Ag5 Mg1 Sc4 (No. 123) / r2SCAN meta-GGA (remark: metallic, and in good metals electrons carry most of the heat) / bulk over shear modulus 2.49 / longitudinal sound speed 4.51 km/s / transverse sound speed 2.31 km/s / mean sound speed 2.59 km/s / Debye temperature 286 K / minimum lattice thermal conductivity 0.70 W/(m K)
Ca2Mn2P2N (C2/m) / r2SCAN meta-GGA (remark: metallic, and in good metals electrons carry most of the heat) / bulk over shear modulus 1.54 / longitudinal sound speed 5.95 km/s / transverse sound speed 3.51 km/s / mean sound speed 3.89 km/s / Debye temperature 449 K / minimum lattice thermal conductivity 1.1 W/(m K)